{"compound": "ThPd", "space_group": "Pnma", "system": "Pt substituting for Pd, 1 in 16", "method": "DFT (r2SCAN)", "a-axis length [angstrom]": 7.321, "unit-cell edge length b [angstrom]": 4.568, "lattice parameter c [angstrom]": 5.845, "average distance from the impurity site to the 9 nearest atoms [angstrom]": 3.052, "change in average atomic volume [%]": 0.037}
{"compound": "ordered Na₀.₅Li₀.₅TaO₃", "space_group": "R3", "system": "Cd_{Li}, 1 of 4 replaced", "method": "DFT (PBEsol)", "a-axis length [angstrom]": 5.400, "lattice parameter c [angstrom]": 13.70, "average distance from the impurity site to the 6 nearest atoms [angstrom]": 2.418, "change in average atomic volume [%]": 1.823}
{"compound": "layered lithium cobalt oxide", "space_group": "R3̄m", "method": "DFT (PBEsol)", "a-axis length [angstrom]": 2.815, "lattice parameter c [angstrom]": 13.80, "observed": "a = 2.816, c = 14.08 Å (HT-LCO, layered)"}
{"compound": "alpha-tin", "method": "DFT (r2SCAN)", "a-axis length [angstrom]": 6.559, "density [g/cc]": 5.589, "⟨dNN⟩ [angstrom]": 2.840, "shortest distance between non-H atoms [angstrom]": 2.840, "observed": "a = 6.46 Å (diamond, gray tin), density 5.75 g/cm³ (grey, diamond, 298 K)"}
{"compound": "Nb₂W₂CN₃", "space_group": "Pm", "system": "Ti_{W} (next to 2 C and 4 N), 1 of 6 replaced", "method": "DFT (PBEsol)", "a-axis length [angstrom]": 5.664, "unit-cell edge length b [angstrom]": 2.907, "lattice parameter c [angstrom]": 5.777, "average distance from the impurity site to the 6 nearest atoms [angstrom]": 2.199, "change in average atomic volume [%]": -0.394}
{"compound": "ordered GaP₀.₅As₀.₅", "space_group": "C2", "method": "DFT (PBE)", "a-axis length [angstrom]": 5.622, "unit-cell edge length b [angstrom]": 16.86, "lattice parameter c [angstrom]": 5.624}
{"compound": "Hg2SeTe", "space_group": "P3m1", "method": "DFT (LDA)", "a-axis length [angstrom]": 4.432, "lattice parameter c [angstrom]": 7.267, "density [g/cc]": 8.164, "⟨dNN⟩ [angstrom]": 2.677, "average nearest-neighbor distance around Se (CN = 4) [angstrom]": 2.669}
{"compound": "MgZn₂O₃", "space_group": "C2", "method": "DFT (PBEsol)", "a-axis length [angstrom]": 10.23, "unit-cell edge length b [angstrom]": 4.560, "lattice parameter c [angstrom]": 6.441, "density [g/cc]": 4.744, "⟨dNN⟩ [angstrom]": 1.970, "β (conventional cell) [°]": 108.8}
{"compound": "Ti₂ZrCN₂", "space_group": "P3m1", "method": "DFT (r2SCAN)", "a-axis length [angstrom]": 3.116, "lattice parameter c [angstrom]": 7.602}
{"compound": "ordered InSe₀.₇₅S₀.₂₅", "system": "2D form", "method": "DFT (r2SCAN)", "a-axis length [angstrom]": 3.998, "unit-cell edge length b [angstrom]": 6.918, "⟨dNN⟩ [angstrom]": 2.606, "thickness d from the bottommost to the topmost atom [angstrom]": 5.372, "average nearest-neighbor distance around Se (CN = 3) [angstrom]": 2.645}
{"compound": "Si₂CGe", "space_group": "P4̄m2", "method": "DFT (PBE)", "a-axis length [angstrom]": 3.457, "lattice parameter c [angstrom]": 5.153}
{"compound": "ordered Sn₀.₂₅Ge₀.₇₅", "space_group": "P3m1", "system": "In_{Sn} (site 2 of 2), 12.5% In-doped", "method": "DFT (PBEsol)", "a-axis length [angstrom]": 4.160, "lattice parameter c [angstrom]": 13.70, "average distance from the impurity site to the 4 nearest atoms [angstrom]": 2.586, "change in average atomic volume [%]": -0.174}